Simulation summary

We ran r2SCAN+rVV10 on ScHf3Te8 [R-3m] and found that its theoretical band gap of the monolayer is 0.00 eV.
When Eu on the Y site in Mo3Y2O12 [P-421m] is calculated with r2SCAN with HSE06 band edges, the full width at half maximum of the emission band at room temperature for hole capture at charge -1 is 0.50 eV.
We ran r2SCAN with HSE06 band edges on Si on Al's site in SrGaAlS4 [P4/nbm] (in the growth that favours it most) (remark: further charges may be stable) and found that its ΔE_f(q = +1) with the Fermi energy at the VBM is -2.19 eV and its ΔE_f(q = -1) with the Fermi energy at the VBM is 4.74 eV.
We ran DFT-r2SCAN on the (001) facet of L10 NiCo (Ni-terminated, with Co beneath) and found that its electron work function is 4.6 eV.
We ran DFT-HSE06 on the (210) facet of HgMg3Te4 [P-43m] (terminated by half a layer of Mg, with half a layer of Te, Mg (out of MgHg) and 2 Te beneath, from the bulk band edges) and found that its CBM depth below vacuum is 4.4 eV.
When Cu on Ba's site in BaCuSeF [P4/nmm] is calculated with r2SCAN with HSE06 band edges, the acceptor ionization energy (−/0) is 0.10 eV, the (−/0) charge transition level below the CBM is 2.45 eV, the (2−/−) charge transition level above the VBM is 1.52 eV, the (2−/−) charge transition level below the CBM is 1.02 eV, the (3−/2−) charge transition level above the VBM is 1.63 eV and the (3−/2−) charge transition level below the CBM is 0.92 eV.
We ran DFT-r2SCAN on the (101) facet of Ga2Ir2La [I4/mmm] (Ga-terminated, with Ir beneath) and found that its electron work function is 4.5 eV.
When a randomly mixed alloy of InxSc1−xN (x = 0.75) [P63mc] is calculated with DFT-r2SCAN, the average volume per atom is 15 Å^3/atom.